DFT results

t-Hf<sub>0.5</sub>Zr<sub>0.5</sub>O<sub>2</sub>:Ni (P42/nmc) with 6.25% Ni on the cation sublattice and 3.12% charge-compensating V_O on the O sublattice, stress-free, one quasi-random Hf15Zr15Ni2O62 cell by r2SCAN+rVV10 -> effective coordination number of nickel 4.9, average length of bonds to Ni 2.037 Å, effective coordination number of hafnium 6.5, average length of bonds to Hf 2.125 Å, effective coordination number of zirconium 6.8, average length of bonds to Zr 2.156 Å